compound; symmetry; case; method; remark; result
Rb2PdF6; #164; -; r2SCAN meta-GGA; doubtful; reciprocal of the direction-averaged inverse hole effective mass 7.306 m0
YTi3; #63; on the lattice of ScTi3; DFT (PBEsol); -; intrinsic resistivity at 300 K 60.5 μΩ·cm
RbSnSb; #160; on the lattice of RbSnAs; r2SCAN meta-GGA; -; "mean nearest-neighbor separation 3.068 angstrom; mean distance d_avg of the 3 nearest atoms from the Sb site 2.819 angstrom"
Ga2GeSe; I-42d; -; DFT (PBEsol); -; formation energy from the elements -0.27 eV atom⁻¹
In4GeP2S; #121; -; mBEEF; -; electron effective mass 0.06 m0
MgPbSn2Te4; #10; -; PET-OMAD-S (machine-learned potential); -; mean atomic volume 30.5 Å³/atom
ordered Cd0.5Zn0.5Al2O4; #160; -; HSE06 hybrid DFT; -; calculated direct gap Eg,dir 4.228 eV
SrPdAuSi2; #119; -1.2% uniaxial strain along [110]; HSE06 hybrid DFT; -; electronic DOS in a window of about ±0.2 eV centered on the Fermi energy 0.340 states/eV per atom
NbNiCo4; F-43m; -; SOGGA; -; "electronic DOS in a window of about ±0.2 eV centered on the Fermi energy 1.736 states/eV per atom; spin polarisation in the vicinity of the Fermi level -66.56 %; maximum atom-resolved spin moment 0.964 μ_B"
ordered Cd0.5Hg0.5Te; #160; -; vdW-DF2; -; mean atomic volume 40.2 Å³/atom
Ga2BP3; #44; -; DFT (PBEsol); -; formation energy from the elements -0.29 eV atom⁻¹
Rb2Li2PbO4; #12; -; DFT (PBEsol); -; "polycrystalline shear wave velocity 2.343 km s⁻¹; Debye characteristic temperature from elastic data 320.1 K"
BeAg2SnTe4; #121; -; WC; -; electronic DOS in a window of about ±0.2 eV centered on the Fermi energy 0.199 states/eV per atom
In3RhGa2; #71; -; r2SCAN+rVV10; -; mean atomic volume 19.7 Å³/atom
ScCoIr2B2; #66; +2% biaxial strain in the (010) plane, other dimensions held; DFT (PBEsol); -; lowest optical-branch frequency at the BZ center (negative for an imaginary mode) -65.94 1/cm
TaSn3S5Te2Se; #6; -; HSE06 hybrid DFT; -; calculated band gap Eg 0.00 eV
NbCu3; #221; -; EV93; -; calculated band gap Eg 0.00 eV
CdCo2O3; #156; -; MACE-MPA-0 (machine-learned potential); not the ground state; lowest optical-branch frequency at the BZ center (negative for an imaginary mode) 50.40 1/cm
BaHgAsH; #129; -1.5% biaxial strain in the (001) plane; DFT (PBEsol); -; "electronic DOS in a window of about ±0.2 eV centered on the Fermi energy 0.104 states/eV per atom; E_strained − E_unstrained 1.052 meV per atom; average in-plane stress (tensile positive) -0.645 GPa"
La2TlO4F; C2/m; -; SevenNet-0 (machine-learned potential); -; formation energy from the elements -2.67 eV atom⁻¹
Ca2In2S5; #164; -; r2SCAN+D3(BJ)-ATM; doubtful; "mean high-frequency relative permittivity 5.028; static refractive index n(0) averaged over directions 2.242"
LaYGaSn; #38; on the lattice of LaYGaAl; DFT-LDA; -; "electronic DOS in a window of about ±0.2 eV centered on the Fermi energy 0.846 states/eV per atom; average Fermi velocity 2.560 10⁵ m/s"
GeSb2S2Te2; #160; +3.6% shear strain between [11-20] and [0001]; DFT-LDA; without LO-TO splitting; highest Γ-point phonon frequency 247 1/cm
C40 CrSi2; -; -2% biaxial strain in the (0001) plane; PET-MAD-S 1.6 (machine-learned potential); -; lowest optical-branch frequency at the BZ center (negative for an imaginary mode) 214.5 1/cm